Within ωB97M-V//ωB97X-D3(BJ), the gas-phase dissociative ionization e⁻ + BiF3 → BiF2 + F⁺ + 2 e⁻ (remark: not checked against measurements) is found to have a thermochemical threshold energy at 0 K of 21.80 eV.

the gas-phase dissociative electron attachment e⁻ + IrO(OH) → Ir(OH)⁻ + O was studied in B2GP-PLYP-D3(BJ)//ωB97X-D3(BJ) (remark: not checked against measurements; a ground state's spin is unsure), where its thermochemical threshold energy at 0 K equals 4.91 eV.

the process HCS(g) + e⁻ → CS(g) + H⁺(g) + 2e⁻ was studied in ωB97M-V//ωB97X-D3(BJ) (remark: not checked against measurements), where its thermochemical threshold energy at 0 K equals 15.60 eV.

Within ωB97M-V//ωB97X-D3(BJ), the gas-phase dissociative electron attachment e⁻ + PtMe(cod) → Pt(cod) + CH3⁻ (cod: 1,5-cyclooctadiene) (remark: not checked against measurements) is found to have a thermochemical threshold energy at 0 K of 2.69 eV.

Within r2SCAN-D4//ωB97X-D3(BJ), the gas-phase dissociative electron attachment e⁻ + SbF2Br → SbFBr⁻ + F (remark: not checked against measurements; a ground state's spin is unsure) is found to have a thermochemical threshold energy at 0 K of 3.19 eV.

Within ωB97M-V//ωB97X-D3(BJ), the gas-phase dissociative ionization e⁻ + EtCpH → C7H9⁺ (SMILES C[CH]C1=CC=CC1) + H + 2 e⁻ (parent molecule: 1-ethylcyclopentadiene) is found to have a thermochemical threshold energy at 0 K of 9.87 eV.

Within B2GP-PLYP-D3(BJ)//ωB97X-D3(BJ), the gas-phase dissociative electron attachment e⁻ + iPrCpH → iPrCp⁻ + H (parent molecule: 1-isopropylcyclopentadiene) (remark: not checked against measurements) is found to have a thermochemical threshold energy at 0 K of 1.59 eV.

the electron-attachment-induced fragmentation of vapor-phase BBr2 into BBr⁻ and neutral Br was studied in ωB97M-V//ωB97X-D3(BJ) (remark: not checked against measurements), where its thermochemical threshold energy at 0 K equals 2.49 eV.

the gas-phase dissociative ionization e⁻ + HMe-amd → Me-amd⁺ (rearranged) + H + 2 e⁻ (parent molecule: N,N'-dimethylacetamidine) was studied in r2SCAN-D4//ωB97X-D3(BJ), where its thermochemical threshold energy at 0 K equals 12.06 eV.

the gas-phase dissociative ionization e⁻ + Te(SiMe3) → Te + SiMe3⁺ + 2 e⁻ was studied in PBE0-D3(BJ)//ωB97X-D3(BJ) (remark: not checked against measurements), where its thermochemical threshold energy at 0 K equals 9.16 eV.

Within r2SCAN-D4//ωB97X-D3(BJ), gas-phase formation of a rearranged NiPr2⁺ ion via e⁻ + SiCl2(NiPr2) → SiCl2 + NiPr2⁺ + 2e⁻ (remark: not checked against measurements) is found to have a thermochemical threshold energy at 0 K of 7.48 eV.

the electron-attachment-induced fragmentation of vapor-phase SiHF into SiH⁻ and neutral F was studied in ωB97M-V//ωB97X-D3(BJ) (remark: not checked against measurements), where its thermochemical threshold energy at 0 K equals 5.09 eV.